Computed values

compound	space group	case	theory	ΔE_f [eV]
scandium orthoaluminate (ScAlO₃)	C2/m	neutral Al vacancy, 30-atom host supercell, chemical potentials taken from the elemental phases	MACE-MPA-0+D3(BJ) (machine-learned potential)	11.43
Pb3 S2 Se1	P3̄m1	neutral S vacancy, 24-atom host supercell, chemical potentials taken from the elemental phases	DFT (PBE)	2.13